monoclinic CrP3O9 (chromium metaphosphate) [No. 9] by derived from Berry phases under strain for piezoelectricity (r2SCAN+U, with HSE06's ε∞) -> thin-film sensor figure of merit (FOM) under substrate clamping 2.0 GV/m
trigonal Zn3MnS4 [No. 156] by derived from Berry phases under strain for piezoelectricity (r2SCAN+rVV10, with HSE06's ε∞) -> thin-film sensor figure of merit (FOM) under substrate clamping 3.4 GV/m
orthorhombic Cd3MnTe4 [No. 25] by derived from Berry phases under strain for piezoelectricity (r2SCAN+rVV10, with PBEsol+U's ε∞) -> thin-film sensor figure of merit (FOM) under substrate clamping 1.1 GV/m
orthorhombic CaPrCrO4 [No. 36] by derived from Berry phases under strain for piezoelectricity (r2SCAN+U, with HSE06's ε∞) -> thin-film sensor figure of merit (FOM) under substrate clamping 1.6 GV/m
Li2Al2CrSbO8 [Cm] by derived from Berry phases under strain for piezoelectricity (r2SCAN+U, with HSE06's ε∞) -> thin-film sensor figure of merit (FOM) under substrate clamping 4.1 GV/m
trigonal Cd2MnTe3 [No. 156] by derived from Berry phases under strain for piezoelectricity (r2SCAN+rVV10, with PBEsol+U's ε∞) -> thin-film sensor figure of merit (FOM) under substrate clamping 1.2 GV/m